Computed values

Crystal  Space group  Case  Theory  Theoretical smallest direct gap [eV]
KNaLi2Te2  Pmma  -  HSE06 hybrid DFT  2.821
CCl<sub>2</sub>N<sub>2</sub>Sr<sub>2</sub>  C2/m, no. 12  (100) surface plane, 14.3 Å thick film  HSE06@PBE  4.482